Simulation summary

1. Si-substituted ZrO2 with the tetragonal P42/nmc structure and an Si cation fraction of 6.25%, clamped to the polar phase's (001) plane at 0% biaxial strain, in its own lowest orientation, one quasi-random Zr30Si2O64 cell: r2SCAN+rVV10 (remark: the tetragonal cell is distorted, and is tetragonal only on average) effective coordination number of silicon 4.0, average bond distance of Si to its bonded neighbors 1.669 angstrom, effective coordination number of zirconium 6.3, average bond distance of Zr to its bonded neighbors 2.134 angstrom, effective coordination number of oxygen 2.9, average bond distance of O to its bonded neighbors 2.075 angstrom
2. gas-phase dissociative electron attachment e⁻ + SbH2(NMe2) → SbH2 + NMe2⁻: r2SCAN-D4//ωB97X-D3(BJ) (remark: not checked against measurements) 0 K thermochemical threshold energy 1.39 eV
3. polar Pca2₁ phase of Hf0.5Zr0.5O2 with 3.12 cat.% Mg and compensating vacancies on 1.56% of O sites, (111) film at +3% biaxial strain, one quasi-random Zr16Hf15MgO63 cell: r2SCAN meta-GGA (remark: not checked against measurements) a 5.338 angstrom, unit-cell dimension along the b axis 5.117 angstrom, lattice parameter c 5.130 angstrom
4. Si(110) slab with H atoms on the remaining surface sites, band of the bend of SiH bonded to three Si (6 modes per cell) at the reacting site after the step AsH3(g) → AsH2* + H* (at two bonded surface atoms (bare Si and bare Si)), 1.3 nm² cell: rev-vdW-DF2 (remark: the product may have lower forms) intensity-weighted ⟨ν̃_harm⟩ 609 cm^-1